First-principles data

Ni₃₆Al₂₄O₄₀ (amorphous), melt-quenched, collinear FM start, phonons neglected, parallel-resistor sum over the spin channels by PBEsol + Kubo-Greenwood (remark: this method missed its lab check on glasses; the cells have too few levels near the Fermi level for a sure extrapolation; spin mixing could raise it; the true value may be far higher, owing to localization; its elements have begun to separate, so it may depend on the cell's size; one sample has a void; a learned potential made the glass) => residual resistivity 693 uOhm cm
slab model of the orthorhombic Pca21 Hf₀.₅Zr₀.₅O₂ (111) surface (free-standing, 6 cation layers), polar axis c, Hf and Zr in alternate planes, with 1 × (OH⁻ added on the positive face and H⁺ added on the negative face), doped with 1 Ge for Hf per 45 Å² cell, dopants in the middle layers by r²SCAN on r²SCAN+rVV10 geometries (remark: not checked against measurements; sensitive to the arrangement of H; its sign can depend on which middle layer the dopants took) => vacuum-level step change ΔΔE_vac (doped minus undoped, positive minus negative side of the polarisation) 0.27 eV
amorphous Ga2O3, Ga atom (with a share of the trapped electrons; neighbours O at 1.89, 1.89 and 2.01 Å; nearest metal Ga at 2.53 Å; 1.37 Å from the defect) at an O vacancy (charge 0; the missing O was bonded to 3 Ga; nearest metals Ga at 1.4 Å, Ga at 1.5 Å, Ga at 2.3 Å, Ga at 3.3 Å and Ga at 3.3 Å) by HSE06 on r²SCAN geometries (remark: such values missed their lab check; a learned potential made the glass; the sign means little, as η is near 1) => gallium-71 quadrupolar coupling C_Q -25.0 MHz, asymmetry parameter of the nuclear quadrupole interaction 0.90
WCl5 adsorbed on bare In0.5Ga0.5As(110), coverage 0.69 per nm², intact by r²SCAN+rVV10 (remark: the gap nearly closes, so it's sensitive to the cell and method; the alloy is an ordered stand-in) => E_def,surf 0.40 eV, adsorbate preparation energy 1.07 eV, interaction energy of the deformed adsorbate and surface -3.33 eV, nonlocal vdW term of the adsorption energy -0.54 eV, ΔZPE_ads 0.01 eV, highest harmonic wavenumber of the adsorbate 383 cm-1
HfSiO4 (I41/amd), vanadium (V, which isn't a vacancy) on Hf's site, charge -1, spin 1, about Cs symmetry, nucleus: O with 1 Si at 1.62 Å, 1 V at 2.10 Å and 1 Hf at 2.22 Å, 2.1 Å from the atom with the most spin, mean of 2 alike by r²SCAN on HSE06 geometries (remark: in a test radical the isotropic part was over 25% off the all-electron value) => isotropic ¹⁷O hyperfine constant A_iso 2.56 MHz, ¹⁷O anisotropic HFCC A_aniso (A∥ = A_iso + 2A_aniso) -1.01 MHz
amorphous indium gallium zinc oxide with an atomic ratio of In:Ga:Zn = 3:2:1, Ga atom (bonded to 4 O at 1.83 to 1.90 Å), pristine, quenched model 3 by r2SCAN meta-GGA (remark: such values missed their lab check; a learned potential made the glass) => gallium-71 quadrupolar coupling C_Q -17.6 MHz, asymmetry parameter of the nuclear quadrupole interaction 0.64
titanium trialuminide (#139), bound Br–vacancy pair, with the vacancy on the Al site,, most favorable of the nonequivalent Al sites, Br surrounded by 4 Ti and 8 Al, counting the cost of creating the vacancy, chemical potentials of Br from gaseous Br₂ and of Al from its elemental phase by r2SCAN meta-GGA (remark: not checked against measurements) => solution energy without ZPE correction 1.98 eV, solution energy E_sol including zero-point energy 2.00 eV
amorphous indium gallium zinc oxide with an atomic ratio of In:Ga:Zn = 1:3:2, O atom (bonded to 2 Ga and 1 Zn; 2.87 Å from the defect) at an O vacancy holding two H (charge 0; as two H on metals; the missing O was bonded to 1 Ga and 3 Zn; nearest metals Zn at 1.7 Å, Zn at 2.0 Å, Ga at 2.3 Å, Zn at 2.9 Å and Ga at 3.2 Å) by r2SCAN meta-GGA (remark: such values missed their lab check; a learned potential made the glass) => ¹⁷O quadrupole coupling constant (C_Q) 4.00 MHz, asymmetry parameter of the nuclear quadrupole interaction 0.81
elementary step Mo(CH₂CHCH₂)₄* → Mo(CH₂CHCH₂)₃* + CH₂CHCH₂* on Mo(110) in the presence of 2.9 preadsorbed CH₂CHCH₂ per nm², A = 1.75 nm² by optB88-vdW//rev-vdW-DF2 (remark: the same calculation in rev-vdW-DF2 missed its lab check on clean surfaces' barriers; the layer rearranges into a higher form than its reference, and a lower one may exist; the search may have missed a lower arrangement of the layer; any barrier to entering the layer is left out; no saddle, and the path may rise further) => barrier along the proposed path, relative to the gas-phase reactant -0.77 eV
surface-chlorinated monoclinic HfO₂(1̄11) (Cl coverage: 9.2 atoms/nm²), ligand transfer Cl* + HCOOH → HCOO* + HCl, which hands HCOO to a top Hf atom (originally bonded to 4 O and 3 Cl), cell area 1.31 nm² by ωB97M-V//r²SCAN+rVV10 (remark: not checked against measurements; a far lower form of the product probably exists; includes a rearrangement after desorption; includes the strain of a crowded layer; the product has a lower form) => desorption energy of the product molecule -0.42 eV
Ir (Fm-3m), kink in the step along [1-10] on the (110) surface, unreconstructed, from the vicinal (10 11 -2) surface with kinks 10.8 Å apart and terraces 10.1 Å wide, mean over the Ir atoms with 7 neighbours within 3.25 Å by GGA-PBEsol => outward relaxation perpendicular to the vicinal surface relative to the bulk-terminated position -0.14 Å, mean signed deviation of bond lengths from their bulk values -2.4 %, occupied d-band center relative to the Fermi level -2.95 eV
Q³ α-cristobalite SiO₂(101) surface (4.9 SiOH nm⁻²), band of the Ru-O stretch of OH bonded to Ru (mixed with the Ru-O stretch of O bonded to Ru and Si; one mode per cell) at the reacting site after the step O-Ru(C5H5)* + H2O + H2O → O-Ru(OH)* + CpH + H2O (earlier: RuCp2 binds at O-H and loses Cp as CpH), simulation cell of 1.6 nm² by r²SCAN+rVV10 (remark: such values missed their lab check in r2SCAN+rVV10; the product may have lower forms; less sure, as it couples to atoms that were held) => harmonic vibrational wavenumber ν̃ 620 cm-1, harmonic band position after H → D exchange 617 cm-1
amorphous oxide of In and Ga in the atomic ratio 3:1, In atom (bonded to 6 O; 2.73 Å from the defect) at interstitial H (charge +1; as a hydroxyl; nearest metals Ga at 2.2 Å, In at 2.6 Å, In at 2.6 Å, In at 2.7 Å and In at 2.7 Å) by LAK on r²SCAN geometries (remark: such values missed their lab check, which had only other elements; a learned potential made the glass) => ¹¹⁵In NQCC (C_Q) -148 MHz
Si₃H₈* → SiH₃SiHSiH₃* + H* on NiSi(111) (Ni/Si-terminated) with 1.9 nm⁻² of preadsorbed acetylacetonate, 1.54 nm² cell, acac: acetylacetonate by harmonic transition-state theory on r²SCAN+rVV10//rev-vdW-DF2 (remark: the same calculation in rev-vdW-DF2 missed its lab check on clean surfaces' barriers) => log10 of the backward rate constant in site⁻¹ s⁻¹ at 300 °C and unit coverages 1.8
(2×1) Si(100) with F on every dimer atom, one each, etch step (*Si)SnF3 + F(g) → *Si• + SnF4(g) (F• breaking the last Sn-Si back bond, from the Sn side; once the site has reacted with 2 F2; Sn in place of the reacting Si atom), cell area 1.18 nm² by HSE06-D3(BJ)//r²SCAN+rVV10 (remark: not checked against measurements) => ΔE (separated reactants → separated products) -2.05 eV
cubic boron nitride, Fe interstitial defect, q = -1, spin S = 1/2 by PBEsol (partly with r²SCAN force constants) + T-matrix (remark: not checked against measurements; the defect's scattering is probably a little low; a charged defect's resonance can depend on the cell's size; leaves out scattering by the defect's spin or reorientation; from a small supercell, whose images affect the defect strongly; sensitive to a small gap between the defect's levels) => lowest-lying phonon scattering resonance frequency, phase-shift derived, sharp or broad 3.6 THz
non-crystalline Al₂O₃ layer over a non-crystalline InGaZnO₄ underlayer, In atom (bonded to 1 H at 1.92 Å and 5 O at 2.06 to 2.40 Å; bonded to the added H; 6.3 Å into the amorphous InGaZnO4 from the interface) at an O vacancy with added 2 H (charge +2; 6.8 Å into the amorphous InGaZnO4 from the interface) in a stack by HSE06 hybrid DFT (remark: one small model of the interface; includes a wider rearrangement of the stack; atoms move off their sites) => ground-state IAO charge of In 1.12 e
near-interfacial V_O in an amorphous La₂O₃/HfO₂ bilayer, both layers amorphous, 4-coordinated site (all La) in amorphous La₂O₃, 3.5 Å away from interface 1 by HSE06 hybrid DFT (remark: one site in one model; this method missed its lab check) => a_iso (139La, atom with the most spin, q = +1) 557.4 MHz
the reaction Ru(EtCp)(dmpd)* → Ru(dmpd)* + (EtCp)* on Ru(0001) precovered with 7.5 NH per nm², 1.59 nm² cell, dmpd: 2,4-dimethylpentadienyl by RPBE//rev-vdW-DF2 (remark: the layer has a lower arrangement that the search missed; DFT didn't follow the whole path) => transition-state energy referenced to the vapor-phase reactant 3.19 eV
GaAl3P4 (P-43m), Pd on Al's site, an ordered alloy, in the growth that favours it most, with chemical potentials relative to the elements of -0.74 eV for Pd and -1.12 eV for Al by r²SCAN with HSE06 band edges (remark: the defect may not keep this charge in a larger cell; not checked against measurements) => formation energy in the +3 charge state with the Fermi level at the valence band maximum 2.33 eV
restructured amorphous Si₃N₄ with fluorine and NH, one impact of a neutral 35 eV Ar atom, at normal incidence onto a 0 K slab, aimed 0.1 Å from the highest Si, flight line 0.69 Å from F (0.6 Å above the top) and 0.10 Å from Si (0.8 Å below the top), depth below the top host atom, heights above it negative by r²SCAN molecular dynamics (remark: the total energy wasn't well conserved; one trajectory, not a mean; a learned potential made the glass) => kinetic energy of the target slab 33.1 fs into the simulation 15.28 eV, kinetic energy of the target slab 48.8 fs into the simulation 16.72 eV, kinetic energy of the target slab 84.1 fs into the simulation 10.72 eV, kinetic energy of the target slab 99.6 fs into the simulation 10.48 eV, kinetic energy of the target slab 115.3 fs into the simulation 12.10 eV, kinetic energy of the target slab 145.9 fs into the simulation 10.17 eV
MgZn₇Se₈ (#216), Fe interstitial defect, ordered phase of the alloy by r2SCAN meta-GGA => distance between Fe and its nearest neighbor Se in the +3 charge state 2.41 Å, distance between Fe and its nearest neighbor Se in the +2 charge state 2.44 Å, distance between Fe and its nearest neighbor Se in the +1 charge state 2.39 Å, distance between Fe and its nearest neighbor Se in the 0 charge state 2.39 Å
IrF₆···(CH₃)₂NNH₂ reactant complex on the gas-phase protonolysis pathway to Ir(CH₃N(CH₃)NH)F₅ + HF, quartet spin state by ωB97X-D3(BJ) => H–F distance (bond formed in the reaction) 1.91 Å, MBO of the H–F bond that forms in the reaction 0.05
pristine TiN(100), ordered monolayer of the thiol C6H5F9S (R-SH → RS* + ½ H2, R = 1H,1H,2H,2H-perfluorohexyl), areal density 2.8 nm⁻², 1-molecule supercell by optB88-vdW on rev-vdW-DF2 geometries (remark: not checked against measurements) => grafting energy per molecule from the vapour onto the ungrafted surface (favourable when negative) -1.95 eV
Al(N(CH₃)₂)Cl(ads) on Ni₂Al₃(101̄1) (Al-terminated) by rev-vdW-DF2 => d_min(Al_ads-Al_surf) 2.65 Å, nearest surface Al distance from adsorbate N 1.99 Å, d_Al–N of the adsorbed species 1.98 Å, d_C–N of the adsorbed species 1.48 Å, d_Al–Cl of the adsorbed species 2.15 Å
single Pd adatom on bare CoSi2(111), ending in a Si-Co-Si trilayer by rev-vdW-DF2 (remark: the same calculation in r2SCAN+rVV10 missed its lab check on metal adatoms) => E_ads (vs. isolated atom, negative = bound) -4.874 eV
reaction Co(iPr-dad)2* → Co(CH3CH(CH3)NCHCNCH(CH3)CH3)(iPr-dad)* + H* on Co/Si-terminated CoSi(100) precovered with 20.5 Co per nm², 1.56 nm² cell, iPr-dad: 1,4-diisopropyl-1,4-diazabutadiene by RPBE//rev-vdW-DF2 (remark: may include the slab's own magnetism; the surface itself rearranges; DFT didn't follow the whole path) => forward activation barrier from the adsorbed reactant 0.80 eV
Ge–O bond cleavage in Ge(OH)₃-OSiH₃, a cluster model of oxidized SiGe, via acidic hydrolysis with H₃O⁺ in aqueous solution, microsolvated by 2 extra waters, 1 mol/L etchant, associative route by r²SCAN-D4/SMD//B3LYP-D4 (remark: this method missed its lab check; probably too high, as the hydronium must stay beside the bond) => relative Gibbs energy of the pre-reactive complex (25 °C, separated reactants as zero) 20.5 kJ/mol, relative free energy ΔG of the adduct IM1 at 25 °C (separated reactants taken as zero) 34.4 kJ/mol, G_rel of the 2nd TS (H transfer, 25 °C, reference: reactants at infinite separation) 50.3 kJ/mol, Gibbs energy ΔG of the 2nd intermediate (addition complex) relative to the infinitely separated reactants at 25 °C 40.8 kJ/mol, G(TS3, Ge-O breaking + H transfer) − G(separated reactants) at 25 °C 47.0 kJ/mol, Gibbs energy ΔG of the post-reactive complex relative to the reactants at infinite separation (25 °C) 34.6 kJ/mol
m-zirconia, pair made of a Ga atom occupying a Zr lattice site and a Cl atom occupying an O lattice site, charge +1, spin 1/2, on the O site with 3 Zr at a mean 2.09 Å, about C1 symmetry, nucleus: O with 1 Ga at 1.89 Å and 2 Zr at 2.10 to 2.13 Å, 2.72 Å from the atom with the most spin by HSE06 hybrid DFT (remark: this charge is never the stable one) => isotropic ¹⁷O hyperfine constant A_iso -3.71 MHz, ¹⁷O anisotropic HFCC A_aniso (A∥ = A_iso + 2A_aniso) -4.19 MHz, electric quadrupole interaction constant eQV_zz/h of O-17 -3.62 MHz, nuclear quadrupole coupling asymmetry η 0.68, Voronoi atomic spin population ρ 0.022 electrons, l = 0 projected spin population in the atom's PAW sphere 0.001 electrons
amorphous oxide of Ga and Zn in the atomic ratio 1:2, Zn atom (bonded to 4 O; 3.67 Å from the defect) at an O vacancy holding one H (charge +1; as H on metal; the missing O was bonded to 1 Ga and 3 Zn; nearest metals Ga at 1.7 Å, Zn at 2.2 Å, Zn at 2.3 Å, Zn at 2.6 Å and Zn at 3.4 Å) by r2SCAN meta-GGA (remark: such values missed their lab check; a learned potential made the glass) => zinc-67 quadrupolar coupling C_Q -11.2 MHz, asymmetry parameter of the nuclear quadrupole interaction 0.40
amorphous In-Ga-Zn oxide (In:Ga:Zn = 5:1:3), In atom (bonded to 5 O; 3.80 Å from the defect) at two interstitial H from a split H2 (charge 0; as one H on metal and a hydroxyl; the metals nearest to either H are Zn at 1.7 Å, Zn at 2.0 Å, In at 2.5 Å, In at 2.6 Å and In at 2.6 Å) by r2SCAN meta-GGA (remark: such values missed their lab check, which had only other elements; a learned potential made the glass; the sign means little, as η is near 1) => ¹¹⁵In NQCC (C_Q) -158 MHz, asymmetry parameter of the nuclear quadrupole interaction 0.97
amorphous In-Zn oxide (In:Zn = 5:1), O atom (neighbours In at 2.10 Å (which has 5 O), In at 2.14 Å (5 O), In at 2.19 Å (5 O); 3.18 Å from the defect) at an O vacancy (charge +2; the missing O was bonded to 3 In; nearest metals In at 2.3 Å, In at 2.5 Å, In at 3.2 Å, In at 3.6 Å and In at 3.7 Å) by LAK with a full core hole on r²SCAN geometries (remark: such values missed their lab check; a learned potential made the glass; includes a lasting rearrangement of the glass) => O K-edge XAS onset shift vs. the same atom in the defect-free structure -0.78 eV, O K-edge absorption centroid shift relative to the same atom without the defect 0.33 eV